First-principles data

Compound; System; Method; Remark; Shortest bond from adsorbate Cl to surface Ga [Å]; Shortest bond from adsorbate Hf to surface F [Å]; Shortest bond from adsorbate Hf to surface O [Å]; Largest change in Hf-Cl bond length on adsorption [Å]
HfCl4* on β-Ga2O3(010) fluorinated with 2.9 on-top and 8.7 bridging F per nm²; adsorbed without dissociation, 0.73/nm²; r²SCAN+rVV10; "the surface is metastable, as it has a lower form; at best metastable, as a reacted form is lower in r2SCAN+rVV10; a bond of the surface opens"; 2.22; 2.16; 2.28; 0.384